DFT results

| Compound | Symmetry | Method | Energy of mixing from ZnGePAs and HgGePAs in the Cc structure [meV/atom] |
|---|---|---|---|
| ZnHgGe2P2As2 | P1 | HSE06 | 3.926 |